ScAl3N4 in Pm | HSE06 hybrid DFT | theoretical E_gap 4.94 eV
Mo2Pt2Se7Te in P3m1 | r2SCAN+rVV10 (remark: doubtful: a missing or small moment may come from starting with too little spin, or none) | DOS near EF (about ±0.4 eV) 0.469 states/eV per atom